According to DFT (r2SCAN), ScNbZn4 [F-43m] has a local magnetic moment on Sc of 0.42 μB and a local magnetic moment on Nb of 1.43 μB.